At the DFT (r2SCAN) level, V2F5 (#15) shows a bulk modulus B of 64 GPa.
At the r2SCAN+rVV10 level, W2SnPbO8 (#4) shows a magnetic moment of 0.0 μ_B/atom.
At the r2SCAN+rVV10 level, Ni2Zr3S6 (P31m) shows a magnetic moment of 0.0 μ_B/atom.
At the DFT-PBEsol level, GaTa4C4 (#87) shows a heat of formation of -0.3 eV/atom.
At the strained cells' stresses (r2SCAN) level, BiCuOSe (P4/nmm) shows a longitudinal modulus used as AMSET input of 131 GPa.
According to r2SCAN+rVV10, SiP (P63/mmc) has a ρ_calc of 2.39 g/cc, a formation energy with respect to competing phases of -39 meV/atom and an energy of cohesion of 4.35 eV/atom. Measurements on SiP (Cmc21) find a density of 2.4 g/cm³ (powder).
According to r2SCAN+rVV10, Sn2AlGe2 (#82) has an atomic volume of 28 Å^3/atom.
At the DFT-PBEsol level, GaNiCo2Ge2 (#65) shows a heat of formation of -0.4 eV/atom.
At the r2SCAN, from the optical spectrum level, Ga2KF6 (#225) shows a ħω_p (Drude) of 3.62 eV.
According to DFT (r2SCAN), VS3 (#1) has a ρ_calc of 2.75 g/cc, a formation energy with respect to competing phases of 41 meV/atom and an energy of cohesion of 4.15 eV/atom.
According to r2SCANh, Ag2BaSiO4 (#23) has an atomic volume of 15 Å^3/atom.
According to r2SCAN+U, AgCuO2 (P63/mmc) has a magnetic moment of 0.0 μ_B/atom.